DFT results

Compound, Space group, Case, Functional, Calculated band gap [eV], lab value
YNp3Sb4, "Pm-3m, #221", -, HISS, 0.00, -
Co2NiAl3, P3m1, "(11-20) surface, 4.0 Å film", HSE06, 0.00, -
(100)-oriented LaAu2In2 surface, "I4/mmm, #139", film thickness 6.5 Å, SOGGA, 0.00, -
TiMnS4, "P2/m, #10", -, PBEsol+SOC, 0.00, -
(11-20)-oriented MgLaCuP2 surface, "P3m1, #156", film thickness 4.1 Å, HSE06, 1.90, -
(100)-oriented lead dioxide surface, "Pnma, #62", film thickness 4.1 Å, HSE06, 1.12, "bulk PbO2 (β, P42/mnm): optical gap 1.7 eV"
Ta4Pt4Si3Ge, "Pm, #6", -, HISS+SOC, 0.00, -
(101)-oriented Sr4SnP surface, "P4/mmm, #123", film thickness 17.4 Å, HSE12, 0.00, -
(10-10)-oriented D019 Ti3Sn surface, -, film thickness 5.1 Å, HSE06, 0.00, -
HfTi2Te6, "P-31m, #162", "free-standing 2D crystal, layer count 1", r2SCAN+D3(BJ), 0.00, -
Sc5Pd4Au, P4/mmm, "(101) surface, 12.8 Å film", HSE12, 0.00, -
(110)-oriented magnesium sulfate surface, "I41/amd, #141", film thickness 7.0 Å, HSE06, 6.99, -
(11-20)-oriented RbCdInCl6 surface, "P312, #149", film thickness 10.0 Å, PBEsol, 3.20, -
La3CuO6, -, "(110) film, about 10 Å thick (on the ordered crystal's own axes), with Se for the outermost O", HSE06, 1.17, -
NbAu, "P4/mmm, #123", -, HSE06, 0.00, -
CdHgZnSe3, Cm, -, SCAN+rVV10, 0.38, -